{"formula": "Mg4 O9 Sb2", "sg": "P-3c1, no. 165", "xc": "r²SCAN", "cv at 298 K [J/g·K]": 0.560}
{"formula": "cobalt hydroxybromide", "sg": "C2/m, no. 12", "xc": "r2SCAN+U", "cv at 298 K [J/g·K]": 0.590}
{"formula": "antifluorite dimagnesium carbide", "xc": "r²SCAN", "cv at 298 K [J/g·K]": 0.971}
{"formula": "La3Y13O24", "sg": "C2", "xc": "r²SCAN", "cv at 298 K [J/g·K]": 0.418}
{"formula": "O8 Sr3 Ta2", "sg": "C2/c, no. 15", "xc": "r²SCAN", "cv at 298 K [J/g·K]": 0.339}
{"formula": "cesium manganate", "sg": "Pnma, no. 62", "xc": "r2SCAN+U", "cv at 298 K [J/g·K]": 0.365}
{"formula": "Dy1 Na1 Ni1 O6 W1", "sg": "P2_1, no. 4", "xc": "r2SCAN+U", "cv at 298 K [J/g·K]": 0.369}
{"formula": "BaSrMnO4", "sg": "I4mm", "xc": "r2SCAN+U", "cv at 298 K [J/g·K]": 0.421}
{"formula": "Hg-1212", "sg": "P4/mmm, no. 123", "xc": "r²SCAN", "cv at 298 K [J/g·K]": 0.347}
{"formula": "MgCd2ZnTe4", "sg": "I-4", "xc": "r2SCAN+rVV10", "cv at 298 K [J/g·K]": 0.233}
{"formula": "rock-salt CdS", "sg": "Fm-3m", "xc": "r²SCAN", "cv at 298 K [J/g·K]": 0.329}
{"formula": "Ca2 Mo3 O8", "sg": "P6_3mc, no. 186", "xc": "r2SCAN+U", "cv at 298 K [J/g·K]": 0.501}
{"formula": "H1 I1 Te1 Th1", "sg": "R3m, no. 160", "xc": "r2SCAN+rVV10", "cv at 298 K [J/g·K]": 0.164}
{"formula": "Te2 Tl1 Y1", "sg": "R-3m, no. 166", "xc": "r2SCAN+rVV10", "cv at 298 K [J/g·K]": 0.178}
{"formula": "SnGe2O6", "sg": "C2/c", "xc": "r²SCAN", "cv at 298 K [J/g·K]": 0.446}
{"formula": "O8 P2 Sn1 Ti1", "sg": "P2_1/m, no. 11", "xc": "r²SCAN", "cv at 298 K [J/g·K]": 0.554}
{"formula": "Cr1 F6 Mo1", "sg": "R-3, no. 148", "xc": "r2SCAN+U", "cv at 298 K [J/g·K]": 0.616}
{"formula": "SrZnPF", "sg": "P4/nmm", "xc": "r²SCAN", "cv at 298 K [J/g·K]": 0.452}
{"formula": "Cl1 Mo1 Na3 O4", "sg": "P4/nmm, no. 129", "xc": "r²SCAN", "cv at 298 K [J/g·K]": 0.698}
{"formula": "O8 Pb1 Zr3", "sg": "I-42m, no. 121", "xc": "r²SCAN", "cv at 298 K [J/g·K]": 0.380}
{"formula": "silver(II) fluoride", "sg": "Pbcn, no. 60", "xc": "r2SCAN+rVV10", "cv at 298 K [J/g·K]": 0.457}
{"formula": "CuAl5Te8", "sg": "C2", "xc": "r2SCAN+rVV10", "cv at 298 K [J/g·K]": 0.266}
{"formula": "V2Si2O7", "sg": "P-1", "xc": "r2SCAN+U", "cv at 298 K [J/g·K]": 0.664}
{"formula": "Ca6CoN5", "sg": "P63/mcm", "xc": "r²SCAN", "cv at 298 K [J/g·K]": 0.678}
{"formula": "F6 Ge1 Zr1", "sg": "P2/c, no. 13", "xc": "r2SCAN+rVV10", "cv at 298 K [J/g·K]": 0.609}
{"formula": "Cu1 O1 S1 Sc1", "sg": "R-3m, no. 166", "xc": "r²SCAN", "cv at 298 K [J/g·K]": 0.549}
{"formula": "SiTe", "sg": "Cmc21", "xc": "r2SCAN+rVV10", "cv at 298 K [J/g·K]": 0.286}
{"formula": "hexagonal gadolinium oxide", "sg": "P-3m1, no. 164", "xc": "r²SCAN", "cv at 298 K [J/g·K]": 0.286}
{"formula": "Ag2 Al1 B1 Se4", "sg": "I-4, no. 82", "xc": "r²SCAN", "cv at 298 K [J/g·K]": 0.314}
{"formula": "Al1 In1 Sb2", "sg": "R3m, no. 160", "xc": "r2SCAN+rVV10", "cv at 298 K [J/g·K]": 0.244}
{"formula": "Ga1 O4 Sc1 Zn1", "sg": "R3m, no. 160", "xc": "r²SCAN", "cv at 298 K [J/g·K]": 0.547}
{"formula": "I1 O6 Pb1 Rb1", "sg": "P6_322, no. 182", "xc": "r²SCAN", "cv at 298 K [J/g·K]": 0.335}